Calculated properties

Compound, Symmetry, Method, Result
HgMg2S2Se, R3m, HSE06 hybrid DFT, density 4.366 g cm⁻³; average distance from each atom to its closest neighbor 2.505 angstrom; a-axis length 4.139 angstrom; lattice parameter c 30.18 angstrom; average nearest-neighbor distance at the 4-coordinate Mg site 2.495 angstrom
Hf2CoPd3Ge3, Amm2, DFT (PBEsol), density 11.28 g cm⁻³; average distance from each atom to its closest neighbor 2.560 angstrom; a-axis length 3.928 angstrom; cell parameter along the b axis 10.64 angstrom; lattice parameter c 6.714 angstrom; average nearest-neighbor distance at the 11-coordinate Hf site 2.910 angstrom
CuHg2GaS4, I-42m, DFT (PBEsol), density 6.293 g cm⁻³; average distance from each atom to its closest neighbor 2.360 angstrom; a-axis length 5.528 angstrom; lattice parameter c 11.44 angstrom; average nearest-neighbor distance at the 4-coordinate Cu site 2.293 angstrom
U2Ta, P6/mmm, r2SCAN meta-GGA, density 19.00 g cm⁻³; average distance from each atom to its closest neighbor 2.806 angstrom; a-axis length 4.839 angstrom; lattice parameter c 2.831 angstrom; average nearest-neighbor distance at the 14-coordinate Ta site 3.089 angstrom